Q: What does r2SCAN meta-GGA give for diffusion of the N vacancy along the Σ17 (410)[001] symmetric tilt grain boundary in rock-salt TiN (remark: not checked against measurements)?
A: The defect segregation energy with respect to bulk TiN (negative = bound) is 0.09 eV.